formula; system; method; remark; initial-state chemical shift of the In 1s binding energy from its mean in the defect-free film [eV]; initial-state In 1s core-level binding energy shift relative to the same atom in the defect-free structure [eV]
amorphous In-Ga-Zn oxide (In:Ga:Zn = 1:4:1); "In atom (bonded to 6 O; 3.35 Å from the defect) at interstitial H (charge -1; as a hydroxyl; nearest metals Ga at 2.2 Å, Ga at 2.7 Å, Ga at 2.7 Å, Ga at 2.8 Å and In at 3.0 Å)"; DFT (r2SCAN); "not checked against measurements; a learned potential made the glass; metals trap two of the electrons, and in HSE06 such forms are almost never as stable as charge +1; includes a lasting rearrangement of the glass; without the cell's charged background, about 0.2 eV higher per unit of positive charge; with the core hole its sign may differ"; -0.13; 0.19